{"formula": "Y5InSe4", "sg": "I4/m", "case": "(001) surface, 8.7 Å film", "xc": "GGA-PBEsol", "work function [eV]": 3.17}
{"formula": "TaVO5", "sg": "Pnma", "case": "Cd substituting for V, 1 in 4", "xc": "HSE", "theoretical widest gap near the Fermi level [eV]": 1.977, "theoretical gap between filled and empty levels [eV]": 1.977, "net spin moment of the cell [μB]": 3, "largest spin moment on one atom [μB]": 1.121}
{"formula": "ordered ZnSe0.5Te0.5", "sg": "#160", "case": "neutral Te on the Zn site (Te_Zn) (next to 1 Se and 3 Te), supercell size: 28 atoms, reference: pure elements", "xc": "r2SCAN+SOC", "remark": "doubtful: it includes the strain energy of another functional's geometry", "formation energy [eV]": 3.29}
{"formula": "Nb3CoS6", "sg": "#182", "case": "Sn at the Co position (Sn_Co), on 1 of 4 sublattice sites", "xc": "HSE", "density of states within about 0.4 eV of the Fermi level [states/eV per atom]": 0.154}
{"formula": "CoFe4Mn3", "sg": "#25", "xc": "GGA-PBEsol", "remark": "doubtful", "bulk modulus [GPa]": 274}
{"formula": "BiAgBaS3 (010)", "sg": "#11", "case": "film thickness 8.2 Å", "xc": "GGA-PBEsol", "surface energy [J/m2]": 0.51}
{"formula": "Cu2LaMg", "case": "(10-10) surface slab, ~8 Å thick", "xc": "HSE", "work function [eV]": 2.96}
{"formula": "Pb2SeTe", "sg": "Pmn21", "case": "(100) surface, 11.4 Å film", "xc": "HSE", "mean distance to the nearest neighbour [Å]": 2.913, "distance between the film's outermost nuclei [Å]": 9.156, "shortest distance between two atoms [Å]": 2.713}
{"formula": "RhScLaSi2", "sg": "#119", "case": "neutral Rh vacancy (V_Rh), supercell size: 25 atoms", "xc": "vdW-DF-cx", "density of states within about 0.4 eV of the Fermi level [states/eV per atom]": 0.458}
{"formula": "VTi4ZrN6", "sg": "#1", "case": "neutral Ti vacancy (Vac_Ti) (site 4 of 4), supercell size: 36 atoms", "xc": "r²SCAN", "mean outward shift of the defect site's first shell of neighbours [Å]": 0.071, "largest shift of a host atom [Å]": 0.203}
{"formula": "BaCuSi", "sg": "P-6m2", "case": "(11-20) surface, 8.2 Å film", "xc": "r²SCAN", "density of states within about 0.2 eV of the Fermi level [states/eV per atom]": 0.728}
{"formula": "InNaK2As2", "sg": "#15", "case": "neutral K on the In site (K_In), supercell size: 24 atoms, reference: pure elements", "xc": "GGA-PBEsol", "formation energy [eV]": 2.19}
{"formula": "CuAuO2", "sg": "P63/mmc", "xc": "HSE", "theoretical band gap [eV]": 0.00}
{"formula": "NiTaO4", "sg": "I41md", "case": "(110) surface, 7.0 Å film", "xc": "r2SCAN+rVV10", "largest spin moment on one atom [μB]": 0.968}
{"formula": "Zn2CaTeO6", "sg": "#146", "xc": "HSE", "electron effective mass [m_e]": 0.33}
{"formula": "ZnRb2Te2", "sg": "#72", "case": "P at the Te position (P_Te), on 1 of 12 sublattice sites", "xc": "GGA-PBEsol", "substitution energy [eV]": 2.06}